Within HISS, a Si dangling bond backed by two Si and one O near the SiO2/Si0.75Ge0.25(001) interface, with the Si0.75Ge0.25 strained to Si (0.7 Å into the Si0.75Ge0.25 from interface 2, total charge +1, reaction: Si-F → bare Si + F in a nearby bond) (remark: one path at one site in one model; more than one step, with one saddle converged; not checked against measurements) is found to have an energy of the transition state relative to the neutral passivated site alone and a hole at the valence edge of Si0.75Ge0.25 of 3.15 eV.